Li<sub>4</sub>IClBr<sub>2</sub> in I-4, tetragonal | r2SCAN meta-GGA | maximum phonon frequency at Γ (simulation cell): 367.3 cm⁻¹ | mixing energy relative to Li<sub>2</sub>ClBr and Li<sub>2</sub>IBr in the I-42d structure: 7.779 meV/atom
ZnCdSeTe in R3m, rhombohedral | DFT (PBEsol) | maximum phonon frequency at Γ (simulation cell): 189.8 cm⁻¹
TaNb5Ru2 in I4/mmm | PET-OMAD-S (machine-learned potential) | maximum phonon frequency at Γ (simulation cell): 224.0 cm⁻¹ | mixing energy relative to Ta<sub>3</sub>Ru and Nb<sub>3</sub>Ru in the P4/mmm structure: 17.22 meV/atom
ZrRhP in F-43m | DFT (PBEsol) | maximum phonon frequency at Γ (simulation cell): 309.7 cm⁻¹
NaLi<sub>2</sub>Bi in Immm, orthorhombic | WC | maximum phonon frequency at Γ (simulation cell): 337.9 cm⁻¹
AuCNS in Pnnm, orthorhombic | r2SCAN meta-GGA | maximum phonon frequency at Γ (simulation cell): 2197 cm⁻¹
Ca<sub>3</sub>SiS in Imma, orthorhombic | r2SCAN meta-GGA | maximum phonon frequency at Γ (simulation cell): 342.8 cm⁻¹
Hf2H4Se3S in Cm | HSE06+D3(BJ) (remark: doubtful: the differences between the cells may be largely numerical noise or rounding) | maximum phonon frequency at Γ (simulation cell): 4287 cm⁻¹
Co<sub>3</sub>Ga in I4/mmm, tetragonal | SevenNet-0 (machine-learned potential) | maximum phonon frequency at Γ (simulation cell): 248.4 cm⁻¹
CsK<sub>2</sub>Bi in Immm, orthorhombic | DFT (PBEsol) (remark: doubtful: the cells may differ in a second way, such as a distortion that only some of them made, so their differences needn't come from the stated change) | maximum phonon frequency at Γ (simulation cell): 120.9 cm⁻¹
Sn2Ge2RuP4 in P1 | HSE06 hybrid DFT | maximum phonon frequency at Γ (simulation cell): 399.9 cm⁻¹ | mixing energy relative to Ge<sub>4</sub>RuP<sub>4</sub> and Sn<sub>4</sub>RuP<sub>4</sub> in the P1 structure: 37.96 meV/atom
Bi<sub>2</sub>Te<sub>2</sub>Se in Cm, monoclinic | PET-OMat-S+D3(BJ) (machine-learned potential) | maximum phonon frequency at Γ (simulation cell): 152.2 cm⁻¹ | mixing energy relative to Bi<sub>2</sub>Te<sub>3</sub> and Bi<sub>2</sub>Se<sub>3</sub> in the R-3m structure: 5.888 meV/atom